Calculated properties

| formula | space group | functional | remark | magnetization M [μB/atom] |
|---|---|---|---|---|
| Ag2CdSI2 | Cmc21 | HSEsol | - | 0.00 |
| TcSb | Pnma, orthorhombic | r²SCAN | - | 0.00 |
| rubidium chloride | Pm-3m, cubic | r2SCAN+rVV10 | - | 0.00 |
| Rb2NiSb2 | Cmcm | r²SCAN | - | 0.00 |
| Na2EuSiO4 | I-42m, tetragonal | r²SCAN | - | 0.88 |
| TbAgIn | P6_3/mmc, hexagonal | r²SCAN | 4f moments left out | 0.00 |
| LiOsB | Fdd2, orthorhombic | r²SCAN | - | 0.00 |
| Ba3MnS5 | P6_3/m, hexagonal | r2SCAN+rVV10 | - | 0.00 |